one adsorbed gold atom at a step with a triangular microfacet (B type) on the (0001) surface of magnesium | transition-state theory on PBEsol with r2SCAN+rVV10's prefactor (remark: the same calculation in r2SCAN+rVV10 missed its lab check on barriers; the adatom is metastable, as it's lower once it enters or rearranges the surface) | per-path rate constant for interlayer hopping down the step at 25 °C: 570000 s⁻¹ | per-path rate constant for interlayer hopping down the step at 100 °C: 1.1e+07 s⁻¹ | per-path rate constant for interlayer hopping down the step at 250 °C: 3.4e+08 s⁻¹ | per-path rate constant for interlayer hopping down the step at 400 °C: 2.2e+09 s⁻¹
one adsorbed gold atom at a step with a triangular microfacet (B type) on the (0001) surface of zinc | transition-state theory on PBEsol with r2SCAN+rVV10's prefactor (remark: the same calculation in r2SCAN+rVV10 missed its lab check on barriers; the adatom is metastable, as it's lower once it enters or rearranges the surface) | per-path rate constant for interlayer hopping down the step at 25 °C: 4e+10 s⁻¹
a single Mn adatom at an A step (with a square microfacet) of Rh(111) | transition-state theory on r2SCAN+rVV10 with PBEsol's prefactor (remark: this method missed its lab check on barriers; the slab's magnetism may be an artefact) | per-path rate constant for interlayer hopping down the step at 25 °C: 30000 s⁻¹ | per-path rate constant for interlayer hopping down the step at 100 °C: 1.1e+06 s⁻¹ | per-path rate constant for interlayer hopping down the step at 250 °C: 6.7e+07 s⁻¹ | per-path rate constant for interlayer hopping down the step at 400 °C: 6.6e+08 s⁻¹
isolated Ti adatom at the A step of stepped Hf(0001) (square microfacet) | transition-state theory on r2SCAN+rVV10 with PBEsol's prefactor (remark: this method missed its lab check on barriers; the slab's magnetism may be an artefact) | per-path rate constant for interlayer hopping down the step at 25 °C: 1.1e-12 s⁻¹ | per-path rate constant for interlayer hopping down the step at 100 °C: 7.8e-08 s⁻¹ | per-path rate constant for interlayer hopping down the step at 250 °C: 0.028 s⁻¹ | per-path rate constant for interlayer hopping down the step at 400 °C: 33 s⁻¹
single Co adatom at a close-packed step on vicinal Ag(100) | transition-state theory on r2SCAN+rVV10 (remark: this method missed its lab check on barriers) | per-path rate constant for interlayer hopping down the step at 25 °C: 0.0023 s⁻¹ | per-path rate constant for interlayer hopping down the step at 100 °C: 2.6 s⁻¹ | per-path rate constant for interlayer hopping down the step at 250 °C: 8000 s⁻¹ | per-path rate constant for interlayer hopping down the step at 400 °C: 690000 s⁻¹
single Hf adatom at a close-packed step of fcc Co(100) | transition-state theory on RPBE (remark: the same calculation in r2SCAN+rVV10 missed its lab check on barriers; the adatom is metastable, as it's lower once it enters or rearranges the surface) | per-path rate constant for interlayer hopping down the step at 25 °C: 5.6e-08 s⁻¹ | per-path rate constant for interlayer hopping down the step at 100 °C: 0.00045 s⁻¹ | per-path rate constant for interlayer hopping down the step at 250 °C: 13 s⁻¹ | per-path rate constant for interlayer hopping down the step at 400 °C: 3700 s⁻¹